The (0001) surface of Ti3AgS3 [P63/mmc] (6.7 Å film) was studied in DFT (LDA), where its density of states within about 0.2 eV of the Fermi level equals 1.094 states/eV per atom.
Within PBE0+D3(BJ), a (100)-oriented ordered YSc0.5In0.5N2 surface [I-4m2, tetragonal] (12.0 Å thick film) is found to have a theoretical band gap of 2.8 eV.
a (10-10)-oriented Zr2VN3 surface [P-3m1, trigonal] (5.4 Å thick film) was studied in DFT-PBE (remark: doubtful: it includes the strain energy of another functional's geometry), where its surface energy equals 2.2 J/m2.
GeSi13 [R3m, rhombohedral] was studied in GFN1-xTB (tight binding), where its shear modulus (Hill average) equals 45.83 GPa, its Young's modulus (Hill average) equals 116.2 GPa, its elastic constant C11 equals 151.4 GPa and its elastic constant C12 equals 53.16 GPa.
Ge substituting for Al (site 1 of 6) in Ta2NbWAl12 [Pmmm] (1 in 24) was studied in DFT-PBE, where its density of states within about 0.4 eV of the Fermi level equals 0.237 states/eV per atom.
akimotoite (MgSiO3) [R-3] was studied in DFT-PBEsol (remark: doubtful: it includes the strain energy of another functional's geometry), where its formation energy equals -2.8 eV/atom. Measurements on it find a formation enthalpy of -1490 kJ/mol (ilmenite, 298 K).
A neutral S monovacancy (next to 4 Mo) in Mo6SbS8 [R-3, rhombohedral] (30 atoms per supercell, pure elements as reference) was studied in DFT-PBEsol, where its formation energy equals 1.7 eV.
Within PBE+D3(BJ), the (010) surface of Ba2LaSbO6 [C2/m] (6.1 Å film) is found to have an ionization energy of 4.2 eV.
a (110)-oriented TiTaRuCo surface [P4mm, tetragonal] (4.3 Å thick film) was studied in DFT-PBEsol, where its work function equals 4.4 eV.
Within DFT-r2SCAN, Ba3SrMg2P3Cl3 [Cm, monoclinic] is found to have a hole mass (harmonic mean over directions) of 0.839 m_e.
Within DFT (LDA), a sheet of CdI2-type MgI2 [P-3m1] (1 layer) is found to have a mean electron effective mass of 0.79 m_e.
Within DFT (LDA), a 2D form of ordered GaTe0.5Se0.5 [Cm, monoclinic] (1-layer) (remark: doubtful: it includes the strain energy of another functional's geometry) is found to have a formation energy of -0.4 eV/atom.
a (110)-oriented TiMoSi4 surface [F222, orthorhombic] (8.2 Å thick film) was studied in DFT-PBE, where its work function equals 4.2 eV.
Zn at the Al position in ordered InGa0.5Al0.5O3 [P-6m2, hexagonal] (substituted fraction x = 1/4) was studied in WC (remark: doubtful: it includes the strain energy of another functional's geometry), where its substitution energy equals 5.3 eV.
Within DFT-PBEsol, perovskite potassium nickel trifluoride is found to have a largest spin moment on one atom of 1.522 μB. Experimentally, it has an ordered moment of 1.9 μB (perovskite, for Ni, neutron diffraction).
Within DFT-PBEsol, a (010)-oriented ordered Ta0.5Nb0.5Al3 surface [C2/m, monoclinic] (9.6 Å thick film) is found to have a density of states within about 0.2 eV of the Fermi level of 0.447 states/eV per atom.